Simulation summary

a-InGaZnO4 model prepared by cooling at 270 K/ps, O atom (neighbours Zn at 1.85 Å (which has 4 O), Zn at 1.92 Å (4 O), In at 2.08 Å (6 O)), no defects, quench #2, broadening = 1 eV, energy calibrated to expt. ZnO peak by r2SCAN with a full core hole (remark: not checked against measurements; a learned potential made the glass) -> peak cross-section of the O K-edge absorption (1st of 4 peaks) 0.92 Mb, peak cross-section of the O K-edge absorption (2nd of 4 peaks) 0.75 Mb, peak cross-section of the O K-edge absorption (3rd of 4 peaks) 0.48 Mb, peak cross-section of the O K-edge absorption (4th of 4 peaks) 0.51 Mb